DFT results

PBE+D4 run on In2BAlN4 (space group #82), -1% biaxial strain in the (001) plane finished: energy difference ΔE with respect to the unstrained lattice = 1.737 meV/atom, mean biaxial stress (tension positive) = -2.516 GPa
MACE-MPA-0 (machine-learned potential) run on RuCo2Si6 (space group P-3m1), +1% biaxial strain in the (11-20) plane finished: energy difference ΔE with respect to the unstrained lattice = 1.703 meV/atom, mean biaxial stress (tension positive) = 1.954 GPa
EAM (force field) run on Pd5CoFe2 (space group #123), +1.5% biaxial strain in the (100) plane finished: energy difference ΔE with respect to the unstrained lattice = 5.369 meV/atom, mean biaxial stress (tension positive) = 4.152 GPa
MACE-MPA-0 (machine-learned potential) run on BiSbAs2O10 (space group P-1), -2% biaxial strain in the (100) plane finished: energy difference ΔE with respect to the unstrained lattice = 4.725 meV/atom, mean biaxial stress (tension positive) = -2.609 GPa
DFT-PBE run on FeRuTe2Se2 (space group #10), +0.5% biaxial strain in the (100) plane (remark: doubtful) finished: energy difference ΔE with respect to the unstrained lattice = 0.624 meV/atom, mean biaxial stress (tension positive) = 1.059 GPa
PET-OMat-S (machine-learned potential) run on AlGa6Sb7 (space group #160), +2.4% uniaxial strain along [0001], other dimensions held finished: energy difference ΔE with respect to the unstrained lattice = 4.766 meV/atom, tension-positive uniaxial stress = 2.060 GPa
DFT-PBEsol run on Mo4S6TeSe, two-dimensional (2D) nanosheet, -1.5% biaxial strain in its plane finished: energy difference ΔE with respect to the unstrained lattice = 7.198 meV/atom, mean normal membrane stress (tension positive) = -2.520 N/m
MACE-MPA-0 (machine-learned potential) run on Ru2BaSrO6 (space group #123), -0.5% biaxial strain in the (001) plane finished: energy difference ΔE with respect to the unstrained lattice = 0.438 meV/atom, mean biaxial stress (tension positive) = -1.088 GPa
PET-OMAD-S (machine-learned potential) run on layered perovskite MoSr2O4, +3% biaxial strain in the (001) plane finished: energy difference ΔE with respect to the unstrained lattice = 19.80 meV/atom, mean biaxial stress (tension positive) = 6.938 GPa
DFT-PBEsol run on GaIn3Sc2N6 (space group #8), -1.2% biaxial strain in the (001) plane finished: energy difference ΔE with respect to the unstrained lattice = 4.005 meV/atom, mean biaxial stress (tension positive) = -4.508 GPa
SevenNet-l3i5 (machine-learned potential) run on Al2GaB2N5 (space group #8), +2% uniaxial strain along [001] finished: energy difference ΔE with respect to the unstrained lattice = 3.168 meV/atom, tension-positive uniaxial stress = 5.876 GPa
CHGNet 0.3.0 (machine-learned potential) run on SnHfSeS3, two-dimensional (2D) nanosheet, +2% uniaxial strain along a shortest lattice vector finished: energy difference ΔE with respect to the unstrained lattice = 1.282 meV/atom, 2D uniaxial stress σ (positive in tension) = 0.500 N/m